Simulation summary

When CaAg2Ge2 [I4/mmm] (+2% uniaxial strain along [110]) is calculated with r2SCAN meta-GGA, the strain averaged over the two transverse directions is -0.648 %.

When ZnPt3VNb [I4/mmm, No. 139] is calculated with r2SCAN+SOC, the electronic density of states near the Fermi level (within about 0.4 eV) is 0.553 states/eV per atom and the V2Pt3Zn–Nb2Pt3Zn mixing energy (P4/mmm endmembers as reference) is 5.846 meV/atom.

When Cd3Pt [P4/mmm, No. 123] is calculated with DFT-LDA, the V/N is 17.9 Å³/atom.

We ran DFT (PBEsol) on AlGa2NP2 [I-4m2, No. 119] ([001] axis strained uniaxially by +1.5%) and found that its E_strain is 1.213 meV/atom and its uniaxial tensile stress (negative in compression) is 1.588 GPa.

We ran MS-PBEl on Sc3AsS2Se4 [Cm, No. 8] and found that its computed direct gap Eg,dir is 1.230 eV.

When copper thiophosphate [Pmn2_1, No. 31] (biaxially strained by -1% in the (010) plane) is calculated with r2SCAN meta-GGA, the lowest optical phonon frequency at Γ (imaginary shown as negative) is 68.05 1/cm, the average ε∞ is 8.670 and the direction-averaged n(0) is 2.945.

When AuTa [Pmma, No. 51] is calculated with r2SCAN+SOC, the V/N is 17.2 Å³/atom.

We ran r2SCAN meta-GGA on AuNa4HCl2 [P2/m, No. 10] and found that its enthalpy of formation is -1.09 eV/atom.